Simulation summary

Na4Cd2Bi2O (space group I4/mmm), (102) surface by r²SCAN+rVV10 => surface energy γ 0.56 J m-2
iron zirconium sulfide (Fe<sub>2</sub>ZrS<sub>7</sub>) (space group No. 31) by r²SCAN+rVV10 => cell volume per atom 16.6 A^3/atom
lanthanum cobalt aluminum oxide (LaCo<sub>2</sub>AlO<sub>5</sub>) (space group No. 9) by r²SCAN+U => cell volume per atom 10.7 A^3/atom
magnesium tin nitride (MgSn<sub>5</sub>N<sub>4</sub>) (space group No. 166) by r²SCAN+rVV10 => mass per unit volume 6.40 g/cm3, decomposition energy (negative if stable) 144 meV per atom, cohesive energy (E<sub>coh</sub>) 3.92 eV/atom, density of states at the Fermi level 0.12 per eV per atom
scandium(III) selenide (space group No. 167) by DFT-r2SCAN => mass per unit volume 4.47 g/cm3, decomposition energy (negative if stable) 46 meV per atom, cohesive energy (E<sub>coh</sub>) 5.05 eV/atom [lab value: Sc2Se3 (Fddd): cohesive energy 4.91 eV per atom (heats of formation); Sc2Se3 (Sc2S3 type, orthorhombic, Fddd): density 4.55 g/cm³ (298 K)]
indium boride (In<sub>3</sub>B<sub>4</sub>) (space group No. 2) by DFT-r2SCAN => mass per unit volume 5.66 g/cm3, cohesive energy (E<sub>coh</sub>) 4.52 eV/atom, density of states at the Fermi level 0.16 per eV per atom
Y<sub>3</sub>Fe<sub>7</sub>Os<sub>2</sub> intermetallic (space group No. 166) by DFT-r2SCAN => cell volume per atom 16.3 A^3/atom
platinum titanium oxide (PtTi<sub>2</sub>O<sub>6</sub>) (space group No. 10) by DFT-r2SCAN => calculated direct band gap 0.95 eV
lithium cobalt oxide (Li<sub>2</sub>CoO<sub>2</sub>) (space group No. 142) by r²SCAN+U => E<sub>f</sub> -1.70 eV/atom
sodium molybdenum rhenium oxide (NaMoRe<sub>2</sub>O<sub>6</sub>) (space group No. 193) by DFT-r2SCAN => mass per unit volume 7.85 g/cm3, decomposition energy (negative if stable) 300 meV per atom, cohesive energy (E<sub>coh</sub>) 5.42 eV/atom, density of states at the Fermi level 0.32 per eV per atom
Y2Zr4O11 (space group Cc) by DFT-HSE06 => calculated direct band gap 5.84 eV, calculated band gap including spin-orbit coupling 5.79 eV
Li12Zn7CrSi4O24 (space group Pm) by DFT-r2SCAN => mass per unit volume 3.61 g/cm3, decomposition energy (negative if stable) 22 meV per atom, cohesive energy (E<sub>coh</sub>) 4.78 eV/atom
InZrSbO<sub>6</sub> (space group No. 4) by r²SCAN+rVV10 => mass per unit volume 6.59 g/cm3, decomposition energy (negative if stable) 33 meV per atom, cohesive energy (E<sub>coh</sub>) 5.60 eV/atom
MgMnScO4 (space group P31m) by r²SCAN+U => calculated bandgap 0.77 eV
hafnium tungsten oxide (HfW<sub>2</sub>O<sub>6</sub>) (space group No. 162) by DFT-r2SCAN => cell volume per atom 11.5 A^3/atom
Fe3GeO6 (space group Cm) by r²SCAN+U => magnetic moment 0.40 Bohr magnetons per atom
magnesium manganese telluride (MgMn<sub>3</sub>Te<sub>4</sub>) (space group No. 129) by r²SCAN+rVV10 => bulk modulus K 23 GPa
scandium oxide (Sc<sub>3</sub>O<sub>5</sub>) (space group No. 1) by DFT-r2SCAN => E<sub>f</sub> -3.53 eV/atom
ZrMoN2 (space group Pnma), (101) surface by DFT-r2SCAN => work function Φ 3.51 eV
NbPdS3 (space group P21/m) by r²SCAN+rVV10 => E<sub>f</sub> -0.76 eV/atom
FeScW<sub>2</sub>O<sub>6</sub>F<sub>6</sub> (space group No. 146) by r²SCAN+U+rVV10 => shear modulus 44 GPa, Young's modulus of elasticity 90 GPa
silver mercury indium telluride (AgHg<sub>2</sub>InTe<sub>4</sub>) (space group No. 82), (101) facet by r²SCAN+rVV10 => surface energy γ 0.39 J m-2
strontium nickel boride (SrNi<sub>2</sub>B<sub>2</sub>) (space group No. 63) by DFT-r2SCAN => cell volume per atom 15.0 A^3/atom
manganese vanadium iodide (Mn<sub>2</sub>VI<sub>6</sub>) (space group No. 58) by DFT-HSE06 => maximum local magnetic moment 4.61 μ_B, spontaneous magnetization 0.00 T, FM stabilisation energy against the most favourable competing order -10 meV per magnetic atom